First-principles data

compound, space group, theory, remark, result
ordered In0.4Ga0.2Al0.4As, No. 160, GGA-PBEsol, -, single-crystal elastic constant C44 29.02 GPa; Poisson's ratio (Voigt–Reuss–Hill average) 0.277; Vickers hardness (empirical model) 5.057 GPa; longitudinal wave velocity of the polycrystalline aggregate 4.732 km s⁻¹; transverse acoustic velocity vT in polycrystalline form 2.628 km s⁻¹; Debye temperature derived from elastic moduli 298.3 K
Pb1 Se1 Te1 Zn1, No. 160, PET-MAD-S 1.6+D3(BJ) (machine-learned potential), -, single-crystal elastic constant C44 6.07 GPa; Poisson's ratio (Voigt–Reuss–Hill average) 0.282
intermetallic Fe2CoNi, No. 119, PET-OMat-S (machine-learned potential), -, single-crystal elastic constant C44 88.13 GPa; Poisson's ratio (Voigt–Reuss–Hill average) 0.381
Ge1 Mo1 Si1, No. 107, PET-MAD-S 1.6 (machine-learned potential), -, single-crystal elastic constant C44 174.9 GPa
platinum palladium silicide PtPdSi, No. 119, PET-OMAD-S (machine-learned potential), doubtful, single-crystal elastic constant C44 45.52 GPa; Poisson's ratio (Voigt–Reuss–Hill average) 0.404; longitudinal wave velocity of the polycrystalline aggregate 4.550 km s⁻¹; transverse acoustic velocity vT in polycrystalline form 1.825 km s⁻¹; Debye temperature derived from elastic moduli 249.1 K
scandium gallium oxide ScGaO3, No. 155, SevenNet-l3i5 (machine-learned potential), -, single-crystal elastic constant C44 66.61 GPa; highest Gamma-point phonon wavenumber of the calculated cell 630.2 1/cm; Poisson's ratio (Voigt–Reuss–Hill average) 0.319; longitudinal wave velocity of the polycrystalline aggregate 7.566 km s⁻¹; transverse acoustic velocity vT in polycrystalline form 3.898 km s⁻¹; Debye temperature derived from elastic moduli 584.0 K
Ta3Nb3CN5, P4mm, PET-OMat-S (machine-learned potential), -, single-crystal elastic constant C44 72.08 GPa; Poisson's ratio (Voigt–Reuss–Hill average) 0.317
CuPt-type In0.5Al0.5P, -, GFN1-xTB (tight binding), -, single-crystal elastic constant C44 25.06 GPa
intermetallic PtCu5, No. 164, MACE-MPA-0 (machine-learned potential), -, single-crystal elastic constant C44 48.43 GPa; Poisson's ratio (Voigt–Reuss–Hill average) 0.331
PbSnSTe, R3m, MACE-MPA-0 (machine-learned potential), doubtful: the cell is unstable against strain in DFT, single-crystal elastic constant C44 12.90 GPa; Poisson's ratio (Voigt–Reuss–Hill average) 0.296; longitudinal wave velocity of the polycrystalline aggregate 2.596 km s⁻¹; transverse acoustic velocity vT in polycrystalline form 1.399 km s⁻¹; Debye temperature derived from elastic moduli 148.7 K
FeCo2Pd, P4mm, PET-OMat-S (machine-learned potential), -, single-crystal elastic constant C44 95.07 GPa
Lu5Sc3Te, P-62m, SevenNet-0 (machine-learned potential), -, single-crystal elastic constant C44 10.09 GPa; highest Gamma-point phonon wavenumber of the calculated cell 142.2 1/cm; mixing enthalpy with respect to P-62m Lu8Te and P-62m Sc8Te 7.786 meV atom⁻¹; Poisson's ratio (Voigt–Reuss–Hill average) 0.390; longitudinal wave velocity of the polycrystalline aggregate 3.097 km s⁻¹; transverse acoustic velocity vT in polycrystalline form 1.314 km s⁻¹
magnesium platinum oxide Mg2Pt3O8, No. 166, SevenNet-l3i5 (machine-learned potential), -, single-crystal elastic constant C44 9.31 GPa; Poisson's ratio (Voigt–Reuss–Hill average) 0.378; longitudinal wave velocity of the polycrystalline aggregate 4.460 km s⁻¹; transverse acoustic velocity vT in polycrystalline form 1.978 km s⁻¹; Debye temperature derived from elastic moduli 289.1 K
InAlO3, R32, GGA-PBEsol, -, single-crystal elastic constant C44 82.27 GPa; Poisson's ratio (Voigt–Reuss–Hill average) 0.306; longitudinal wave velocity of the polycrystalline aggregate 7.331 km s⁻¹; transverse acoustic velocity vT in polycrystalline form 3.876 km s⁻¹; Debye temperature derived from elastic moduli 587.7 K
ordered YAl1.5In1.5N4, No. 166, PET-OMAD-S+D3(BJ) (machine-learned potential), -, single-crystal elastic constant C44 109.6 GPa; highest Gamma-point phonon wavenumber of the calculated cell 671.1 1/cm; Poisson's ratio (Voigt–Reuss–Hill average) 0.269; longitudinal wave velocity of the polycrystalline aggregate 7.171 km s⁻¹; transverse acoustic velocity vT in polycrystalline form 4.033 km s⁻¹; Debye temperature derived from elastic moduli 598.5 K
Hf5Al2C3, R-3m, PET-MAD-S 1.6 (machine-learned potential), -, single-crystal elastic constant C44 121.9 GPa; Poisson's ratio (Voigt–Reuss–Hill average) 0.182
barium titanium lead oxide Ba2TiPbO6, No. 99, SevenNet-0 (machine-learned potential), -, single-crystal elastic constant C44 62.20 GPa; Poisson's ratio (Voigt–Reuss–Hill average) 0.241; longitudinal wave velocity of the polycrystalline aggregate 5.121 km s⁻¹; transverse acoustic velocity vT in polycrystalline form 2.989 km s⁻¹; Debye temperature derived from elastic moduli 399.5 K
intermetallic PtNi4Al5, No. 123, PET-OMat-S (machine-learned potential), -, single-crystal elastic constant C44 105.7 GPa; Poisson's ratio (Voigt–Reuss–Hill average) 0.332; longitudinal wave velocity of the polycrystalline aggregate 5.733 km s⁻¹; transverse acoustic velocity vT in polycrystalline form 2.872 km s⁻¹; Debye temperature derived from elastic moduli 412.7 K
titanium tungsten aluminum carbide TiW3Al2C2, No. 156, PET-OMat-S (machine-learned potential), -, single-crystal elastic constant C44 118.5 GPa
In2CS, P3m1, MACE-MPA-0 (machine-learned potential), -, single-crystal elastic constant C44 9.47 GPa; Poisson's ratio (Voigt–Reuss–Hill average) 0.308; longitudinal wave velocity of the polycrystalline aggregate 3.486 km s⁻¹; transverse acoustic velocity vT in polycrystalline form 1.835 km s⁻¹; Debye temperature derived from elastic moduli 221.5 K
Al2 N1 P1, No. 160, MACE-MPA-0+D3(BJ) (machine-learned potential), -, single-crystal elastic constant C44 52.39 GPa
Ba1 F1 N1 Sr1, No. 160, SevenNet-l3i5 (machine-learned potential), -, single-crystal elastic constant C44 21.69 GPa; Poisson's ratio (Voigt–Reuss–Hill average) 0.247; longitudinal wave velocity of the polycrystalline aggregate 3.965 km s⁻¹; transverse acoustic velocity vT in polycrystalline form 2.298 km s⁻¹; Debye temperature derived from elastic moduli 272.9 K
ordered Al0.5Ga0.5N, No. 166, r2SCAN+D3(BJ), -, single-crystal elastic constant C44 164.1 GPa; Poisson's ratio (Voigt–Reuss–Hill average) 0.204; longitudinal wave velocity of the polycrystalline aggregate 9.441 km s⁻¹; transverse acoustic velocity vT in polycrystalline form 5.754 km s⁻¹; Debye temperature derived from elastic moduli 919.5 K
iron gallium fluoride FeGa2F9, No. 164, PET-OMat-S (machine-learned potential), -, single-crystal elastic constant C44 82.72 GPa; highest Gamma-point phonon wavenumber of the calculated cell 657.5 1/cm
ordered Cd0.5Zn0.5S0.75Te0.25, No. 156, GGA-PBEsol, doubtful, single-crystal elastic constant C44 16.49 GPa; Poisson's ratio (Voigt–Reuss–Hill average) 0.364; longitudinal wave velocity of the polycrystalline aggregate 4.022 km s⁻¹; transverse acoustic velocity vT in polycrystalline form 1.858 km s⁻¹; Debye temperature derived from elastic moduli 216.3 K
ordered In0.5Al0.5Sb, No. 122, GGA-PBEsol, -, single-crystal elastic constant C44 32.02 GPa; Poisson's ratio (Voigt–Reuss–Hill average) 0.281; Vickers hardness (empirical model) 3.740 GPa; longitudinal wave velocity of the polycrystalline aggregate 4.020 km s⁻¹; transverse acoustic velocity vT in polycrystalline form 2.219 km s⁻¹; Debye temperature derived from elastic moduli 232.4 K
O4 P1 V1, No. 82, PET-OMat-S (machine-learned potential), -, single-crystal elastic constant C44 5.32 GPa
intermetallic Ag3Al4, No. 139, EAM (force field), -, single-crystal elastic constant C44 36.96 GPa; Poisson's ratio (Voigt–Reuss–Hill average) 0.356
hafnium cobalt nickel silicide HfCoNiSi2, No. 119, SevenNet-l3i5 (machine-learned potential), -, single-crystal elastic constant C44 62.38 GPa
cadmium magnesium zinc selenide CdMgZn4Se6, No. 156, SevenNet-0 (machine-learned potential), -, single-crystal elastic constant C44 14.98 GPa; highest Gamma-point phonon wavenumber of the calculated cell 279.9 1/cm; mixing enthalpy with respect to P3m1 CdZn5Se6 and P3m1 CdMg5Se6 5.439 meV atom⁻¹
MgZnGe2O6, R3, MACE-MPA-0 (machine-learned potential), -, single-crystal elastic constant C44 48.72 GPa; Poisson's ratio (Voigt–Reuss–Hill average) 0.302; longitudinal wave velocity of the polycrystalline aggregate 6.896 km s⁻¹; transverse acoustic velocity vT in polycrystalline form 3.675 km s⁻¹; Debye temperature derived from elastic moduli 563.5 K
Ba1 F1 Ga1 O2, No. 123, r2SCAN+rVV10, -, single-crystal elastic constant C44 89.89 GPa; Poisson's ratio (Voigt–Reuss–Hill average) 0.248; longitudinal wave velocity of the polycrystalline aggregate 6.300 km s⁻¹; transverse acoustic velocity vT in polycrystalline form 3.649 km s⁻¹; Debye temperature derived from elastic moduli 515.7 K